compound, case, theory, remark, result, expt.
titanium disilicide, "(001) slab, ~8 Å thick, outermost Ti replaced by Nb", PBEsol, -, density of states within about 0.2 eV of the Fermi level 0.768 states/eV per atom, -
(001) wolframite nickel tungsten oxide surface, 9.8 Å thick film, r2SCAN, not the ground state, computed band gap 1.60 eV, "bulk NiWO4 (wolframite, P2/c): band gap 2.97 eV"